First-principles data

Q: What does PBEsol ΔSCF on r²SCAN+rVV10 geometries give for a surface Ru atom (bonded to 3 H and 9 Ru, and to Cl of the adsorbate; 0.1 Å above the adsorbate-free surface's top heavy atom; one of 3 alike) beside adsorbed atomic Cl on Ru(0001) fully covered with fcc-site H (coverage 0.99 per nm²)?
A: The binding energy Eb of the ruthenium 3d5/2 level with respect to the Fermi energy after calibration to one experimental line is 279.81 eV and the EB(Ru 3d5/2) − EB(substrate Ru 3d5/2) is -0.18 eV.